Simulation summary

Formula	Symmetry	Case	Theory	Calculated band-gap energy [eV]	measured
Al₃Mn	I4/mmm	without spin polarization	r²SCAN	0.00	Al3Mn (phase not stated): band gap 0 eV (metallic, no gap)